Computed values

crystal & symmetry & case & functional & remark & result & experiment \\
\hline
MoSr3O6 & P21/c, #14 & - & HSE06 & - & magnetization M 0.00 μ_B/atom & - \\
Nb3CaO6 & Immm, #71 & - & r2SCAN+rVV10 & - & E_f -2.93 eV atom⁻¹ & - \\
GaMgCsF6 & Imma, #74 & - & r2SCAN+rVV10 & - & bulk modulus K 65 GPa & - \\
SnAg2TeS2(121) surface & Imm2, #44 & - & r²SCAN & may be polar & E_surf 0.35 J/m2 & - \\
InMgY & P63/mmc, #194 & - & r²SCAN & - & rigidity modulus 32 GPa; Young's modulus of elasticity 81 GPa & - \\
LiSbO3 & Pnna & (011) surface & r²SCAN & - & E_surf 1.13 J/m2 & - \\
InAsSe & Pbam, #55 & temperature: 300 & r2SCAN+rVV10 & - & κ_L along the highest-κ direction at 300 K (r2SCAN, BTE) 10.75 W m-1 K-1; average LTC at 300 K excluding isotope scattering, from r2SCAN Boltzmann transport calculations 4.40 W m-1 K-1; proportion of heat-carrying phonon scattering due to four-phonon interactions in an r2SCAN BTE calculation at 300 K 10.5 %; Λ at κ_cum/κ_L = 0.5 (r2SCAN phonon BTE, 300 K) 38.4 nm; lattice thermal conductivity κ_a at 300 K from r2SCAN BTE calculations 0.82 W m-1 K-1; r2SCAN lattice thermal conductivity κ_L in the b direction at 300 K from the phonon Boltzmann equation 1.44 W m-1 K-1 & - \\
GaAsO4 & C2221 & - & r2SCANh & - & calculated smallest direct gap 5.22 eV; calculated band gap including spin-orbit coupling 5.22 eV; crystal density 3.88 g/cm^3; ΔE vs. competing phases 13 meV/atom & GaAsO4 (hexagonal, P3121): density 4.2 g/cm³ \\
fcc elemental gallium(110) surface & - & - & PBEsol & - & E_vac − E_F 4.10 eV & Ga (phase not stated): work function 4.2 eV (polycrystal or average over low-index faces) \\
TaHfC2 & R-3m, #166 & - & r2SCAN, with independent particles & - & extinction coefficient κ of the film at a wavelength of 365 nm 1.77; index of refraction of the film at 365 nm 3.18 & - \\
Zn3Y2 & Immm, #71 & - & r²SCAN & - & spin polarization of the current (negative for minority spin) 0.00 %; ω_p,min over all directions 2.95 eV; maximum plasma frequency over all directions 5.20 eV; resistivity × mean free path (ρλ) 13.2 10⁻¹⁶ Ω m²; (ρλ)_min (best transport axis) 8.2 10⁻¹⁶ Ω m²; resistivity times electron mean free path along the axis where the product is largest 23.9 10⁻¹⁶ Ω m² & - \\
Mo5Ge3(101) surface & I4/mcm, #140 & - & r²SCAN & - & E_vac − E_F 4.41 eV & - \\
V2Zn2CuO8 & P-1, #2 & - & Boltzmann equation in the hybrid HSE06 & - & ratio of coherences' conductivity κ_C to total lattice thermal conductivity at 300 K (Boltzmann equation, HSE06) 6.37 %; mean relative phonon linewidth at 300 K (HSE06) 2.5 % & - \\
AlBa3P3 & Cmce, #64 & - & derived from AMSET without the carriers' screening of phonons (r2SCAN's bands fitted to HSE06's, with spin-orbit coupling), and from the phonons' Boltzmann equation (r2SCAN) & - & n-type zT_max at 600 K with κ_lat extrapolated from 300 K 0.19 & - \\
PtIr2Sc4 & R-3m, #166 & - & r²SCAN & - & crystal density 9.59 g/cm^3; ΔE vs. competing phases 8 meV/atom; energy of cohesion 6.22 eV atom⁻¹; DOS(E_F) 0.50 per eV per atom & - \\
dizirconium silicide & I4/mcm, #140 & - & r²SCAN & - & root mean square Fermi velocity 4.59 10⁵ m/s; ħω_p,a 2.77 eV; plasma frequency ω_p along b 2.77 eV; plasma frequency ω_p along c 4.69 eV & - \\